non-crystalline InGaZnO4, O atom (neighbours Ga at 1.86 Å (which has 4 O), Ga at 1.88 Å (4 O), Zn at 2.05 Å (5 O)), melt-quench model no. 1, without defects, 1 eV smearing, energy calibration from the experimental ZnO peak position
functional: r2SCAN with a full core hole
remark: not checked against measurements; a learned potential made the glass
O K-edge σ_abs at peak 1 of 2: 1.10 Mb
peak absorption cross section at the oxygen K edge (2nd peak out of 2): 0.81 Mb

CO(ads) → C(ads) + O(ads) over Si-terminated Mo3Si (110)
functional: optB88-vdW//rev-vdW-DF2
remark: the same calculation in rev-vdW-DF2 missed its lab check; a much lower path may exist
forward activation barrier from the adsorbed reactant: 2.04 eV
apparent activation barrier, referenced to the gas-phase reactant: 0.38 eV

gas-phase reaction CuCp(CNMe) → CuCp + CNMe, CNMe: methyl isocyanide
functional: a collision-limit estimate on r2SCAN-D4//PBE0-D3(BJ)
remark: not checked against measurements
maximum possible log10 k∞ at 200 °C, k∞ in s⁻¹: -12.4
maximum possible log10 k∞ at 300 °C, k∞ in s⁻¹: -7.2
maximum possible log10 k∞ at 400 °C, k∞ in s⁻¹: -3.6

rutile SnO2 in P4_2/mnm, #136, substitutional boron impurity at the oxygen site
functional: r2SCAN with HSE06 band edges
remark: an unsure finite-size correction; such peaks were too low in GaN
peak emission energy Eem for electron capture at charge +4 (if radiative): 0.75 eV

amorphous HfO2 with 6.7×10¹⁴ OH/cm², reaction [C5H9O2]* + Hf(NMe2)4 → NMe2* + [C5H9O2]Hf(NMe2)3* (Hf(NMe2)4 = tetrakis(dimethylamido)hafnium) at a full inhibitor layer of pivalic acid (bound by tBuCOOH + OH* → C5H9O2* + H2O; 3.3 per nm²), cell footprint 1.19 nm², gas pressure set to 10 Pa
functional: transition-state theory on HSE06-D3(BJ)//r2SCAN+rVV10
remark: not checked against measurements; a higher saddle may lie on the way; an unconfirmed saddle; one patch of a glass that a learned potential made; with estimated vibrations
activation energy for reaction out of the adsorbed state from the Arrhenius equation at 250 °C: 2.09 eV
log10 of the first-order rate constant for reaction of the adsorbed species, in s⁻¹, at 250 °C: -12.6
log10 of the site-normalized forward reaction rate in s⁻¹ at 250 °C, treating the reaction as irreversible: -22.3

TaN in Fm-3m, #225, [110] tensile deformation with full transverse and shear relaxation
functional: r2SCAN
remark: in r2SCAN the structure is unstable, or nearly so, even before it's strained
ΔV/V0 at 1% tensile strain: 0.2 %
ΔV/V0 at 2.5% tensile strain: 0.5 %
ΔV/V0 at 5% tensile strain: 0.9 %
ΔV/V0 at 6.2% tensile strain: 1.1 %
ΔV/V0 at 6.9% tensile strain: 1.1 %
ΔV/V0 at 7.2% tensile strain: 1.2 %

LaAlGe in I4_1md, #109, r2SCAN-relaxed structure
functional: r2SCAN + Boltzmann transport with a constant mean free path
remark: not checked against measurements
three-axis-averaged transverse orbital Δρ/ρ(0) at Bℓ = 100 T nm (ℓ the mean free path): 11 %
three-axis-averaged transverse orbital Δρ/ρ(0) at Bℓ = 1000 T nm (ℓ the mean free path): 290 %
longitudinal orbital MR ratio [ρ(B) − ρ(0)]/ρ(0) at Bℓ = 100 T nm, three-axis mean: 2.4 %
longitudinal orbital MR ratio [ρ(B) − ρ(0)]/ρ(0) at Bℓ = 1000 T nm, three-axis mean: 23 %

V_O + 2 F near the a-Al2O3/a-InGaZn4O7 interface, 1.9 Å from interface 1 on the amorphous Al2O3 side
functional: HSE06
remark: one site in one model; a lower structure may be missing; not checked against measurements
passivation reaction energy at the midgap Fermi level of amorphous InGaZn4O7, chemical potential set by F2 molecules (negative if exothermic): -4.95 eV
passivation reaction energy ΔE (reactants 2 HF, product H2, negative if exothermic), EF at amorphous InGaZn4O7 midgap: 0.86 eV